Simulation summary

Pt8Ag in P-31m, (0001) surface, 6.8 Å film
functional: LDA
theoretical band gap: 0.0 eV

tetragonal NiFe in #141
functional: HSE06
theoretical band gap: 0.0 eV

Cs2PdTe2 in Immm, (100) surface, 4.1 Å film
functional: r2SCAN
theoretical band gap: 0.5 eV

monoclinic LiHf2N3 in #12
functional: HSE06
theoretical band gap: 2.9 eV